Calculated properties

a test of r²SCAN+U's magnetic order (no splitting calculated) run on Li2CrVO4 (P4122) (remark: not an altermagnet) finished: mean altermagnetic spin-splitting energy calculated with the HSE06 hybrid functional = 0.000 eV
HSE06 hybrid DFT run on FeO3 (C2/m) finished: mean altermagnetic spin-splitting energy calculated with the HSE06 hybrid functional = 0.145 eV
a test of r²SCAN+U's magnetic order (no splitting calculated) run on Fe₂MoO₆ (P4₂/mnm) (remark: not an altermagnet) finished: mean altermagnetic spin-splitting energy calculated with the HSE06 hybrid functional = 0.000 eV
HSE06 hybrid DFT run on Li₂CrNbV₂O₈ (C2/c) finished: mean altermagnetic spin-splitting energy calculated with the HSE06 hybrid functional = 0.038 eV
HSE06 hybrid DFT run on La₂Ti₂O₃Te₂ (I4/mmm) finished: mean altermagnetic spin-splitting energy calculated with the HSE06 hybrid functional = 0.364 eV
a test of r²SCAN's magnetic order (no splitting calculated) run on PbCu₂O₃ (Cmme) finished: mean altermagnetic spin-splitting energy calculated with the HSE06 hybrid functional = 0.000 eV
a test of r²SCAN+U's magnetic order (no splitting calculated) run on CaMnSiO5 (C2/c) finished: mean altermagnetic spin-splitting energy calculated with the HSE06 hybrid functional = 0.000 eV
HSE06 hybrid DFT run on PtRuO4 (I41md) finished: mean altermagnetic spin-splitting energy calculated with the HSE06 hybrid functional = 0.122 eV
HSE06 hybrid DFT run on Mo₂(BO₃)F₃ (R32) finished: mean altermagnetic spin-splitting energy calculated with the HSE06 hybrid functional = 0.015 eV
HSE06 hybrid DFT run on CdMnSe2 (Pna21) finished: mean altermagnetic spin-splitting energy calculated with the HSE06 hybrid functional = 0.013 eV
a study of an altermagnet's splitting in HSE06 (with r²SCAN+U's k-mesh correction) run on CoPd₂F₆ (P4₂/mnm) (remark: from a coarse k-mesh) finished: mean altermagnetic spin-splitting energy calculated with the HSE06 hybrid functional = 0.043 eV
a test of r²SCAN+U's magnetic order (no splitting calculated) run on ordered CrBr₁.₅Cl₁.₅ (R32) (remark: not an altermagnet) finished: mean altermagnetic spin-splitting energy calculated with the HSE06 hybrid functional = 0.000 eV